According to DFT (PBEsol), the (11-20) facet of FePd (R-3m) (8.0 Å slab) has a DOS near E_F (about ±0.2 eV) of 0.844 states/eV per atom, a spin polarisation in the vicinity of the Fermi level of -67.03 % and a maximum site-projected spin moment of 3.040 μB.

At the DFT (PBEsol) level, the (110) surface of MgAgSb (F-43m) (6.9 Å film) shows a DOS near E_F (about ±0.2 eV) of 0.232 states/eV per atom.

According to DFT (PBE), TiSe (Pnma) (remark: doubtful: the cells may differ in a second way, such as a distortion that only some of them made, so their differences needn't come from the stated change) has a DOS near E_F (about ±0.2 eV) of 0.541 states/eV per atom.

According to DFT (PBEsol), the (11-20) facet of PdAu (R-3m) (7.1 Å slab) has a DOS near E_F (about ±0.2 eV) of 0.777 states/eV per atom.

At the DFT (LDA) level, a sheet of TiMoTe4 (C2/m) (1 layer) shows a DOS near E_F (about ±0.2 eV) of 0.672 states/eV per atom.

At the DFT (r2SCAN) level, a slab model of the (111) surface of NiAs2 (about 10 Å thick, with bismuth in place of the outermost arsenic) shows a DOS near E_F (about ±0.2 eV) of 0.625 states/eV per atom.

At the DFT (PBE) level, the (100) surface of YPd2Sb2 (P4/nmm) (8.9 Å film) shows a DOS near E_F (about ±0.2 eV) of 0.393 states/eV per atom.

At the DFT (PBE) level, GdScSi2 (Amm2) shows a DOS near E_F (about ±0.2 eV) of 0.627 states/eV per atom, a mean carrier speed at the Fermi energy of 3.435 10⁵ m/s, a spin polarisation in the vicinity of the Fermi level of -8.37 % and a maximum site-projected spin moment of 6.992 μB.

At the DFT (PBE) level, the (110) facet of B2 RuAl (4.2 Å slab) shows a DOS near E_F (about ±0.2 eV) of 1.585 states/eV per atom.

According to DFT (r2SCAN), the (110) facet of body-centered tetragonal In (4.9 Å slab) has a DOS near E_F (about ±0.2 eV) of 0.658 states/eV per atom.

At the DFT (LDA) level, the (110) facet of rock-salt ScN (Fm-3m) (11.2 Å slab) (remark: doubtful) shows a DOS near E_F (about ±0.2 eV) of 0.071 states/eV per atom.

According to DFT (LDA), the (11-20) facet of Co2Pd (P-3m1) (5.3 Å slab) has a DOS near E_F (about ±0.2 eV) of 1.135 states/eV per atom, a spin polarisation in the vicinity of the Fermi level of -77.21 % and a maximum site-projected spin moment of 1.916 μB.